The band of the symmetric N-C stretch of CH3 bonded to N (one mode per cell) at the reacting site after the step SiMe3(NMe2) → SiMe3* + NMe2* on clean (1̄11) facet of m-ZrO₂ (cell area 1.3 nm²) was studied in r2SCAN+rVV10 (remark: not checked against measurements; the product may have lower forms), where its IR band intensity per simulation cell (electric field along the surface normal) equals 1.1 km/mol.
Within HSE06 ΔSCF on r2SCAN+rVV10 geometries, a C atom (in a molecule with no bond to the surface; bonded to 3 H and C; one of 4 alike) of intact adsorbed SiH3(NiPr2) on amorphous InGaZnO₄ surface at a coverage of 6.9 OH per nm² (adsorption density 0.86 nm⁻²) (remark: not checked against measurements; one small patch, and a learned potential made the glass; the surface is metastable, as it has a lower form) is found to have a C 1s binding energy shift relative to C bonded to 3 H and C in gas-phase SiH₃(NiPr₂) of -0.58 eV.
Within HISS, tellurium substituting for oxygen (Te_O) in sapphire (alumina) (total spin moment of 0 μB in the +4 charge state and 1 μB in the +3 charge state) (remark: it has rearranged away from the named sites; one charge is never the lowest (negative U); an unsure charge correction; such barriers missed their lab check, and real ones can be far lower) is found to have a nonradiative electron capture barrier in the Marcus approximation, charge state +4 before capture of 1.98 eV, a ΔE_b for hole capture, q = +3 (classical, from potential energy curves along the configuration coordinate) of 1.03 eV and a Marcus hole-capture barrier, q = +3 of 0.83 eV.
Within DD-RSH-CAM, zinc at an interstitial site (Znᵢ) in rhombohedral perovskite lanthanum aluminate (remark: a lower state may be missing; a further charge may be stable; this method missed its lab check) is found to have a highest stable charge state of 2 e and a lower limit of the stable charge states of -1 e.
The band of the antisymmetric deformation of CH3 bonded to C (4 modes per cell) at the reacting site after the step O-HfCl3* + iPrOH → O-HfCl2(OiPr)* + HCl (earlier: HfCl4 binds at O-H and loses Cl as HCl) on OH-terminated α-cristobalite SiO₂(101) with 4.9 single Si-OH groups per nm² (cell area 1.6 nm²) was studied in DFT-PBEsol (remark: not checked against measurements; another conformer than in r2SCAN+rVV10; the product may have lower forms), where its IR band intensity per simulation cell (electric field along the surface normal) equals 8.6 km/mol.
Within r2SCAN ΔSCF on HSE06 geometries, an Al atom (bonded to 1 H at 1.70 Å and 4 As at 2.44 to 2.76 Å; bonded to the added H; 3.9 Å into the Al0.25Ga0.75As from the interface) at interstitial H (charge -1; 4.8 Å into the Al0.25Ga0.75As from the interface) in a stack of pseudomorphic Al₀.₂₅Ga₀.₇₅As layer on a GaAs(001) substrate (remark: atoms' shifts narrowly missed their lab check; one small model of the interface; the alloy is an ordered stand-in; the frozen core made Al's shifts 12% off in test molecules) is found to have an Al 2p core-level shift (CLS) referenced to the same atom in the defect-free cell of -0.73 eV.
Fluorine trapped by the silicon vacancy in Ti₅Si₃ (pentatitanium trisilicide) (P6₃/mcm) (F coordination: 3 Ti, incl. E_f(V_Si) vs. elemental Si, F source: F₂ gas) was studied in PBEsol on rescaled r2SCAN geometries (remark: not checked against measurements), where its solution energy E_sol excluding zero-point energy equals 0.04 eV and its impurity solution energy after r2SCAN zero-point correction equals 0.06 eV.
The niobium-silicon pair (Nb_Hf–Si_Hf) in monoclinic hafnium oxide (total spin moment of 1 μB in the +2 charge state and 0 μB in the +1 charge state) was studied in DFT-HSE06 (remark: the same atoms are lower as another defect; the host also self-traps holes; such energies were too low in their lab check), where its vertical excitation energy from the VBM to the defect level, initial charge state +2 equals 2.02 eV.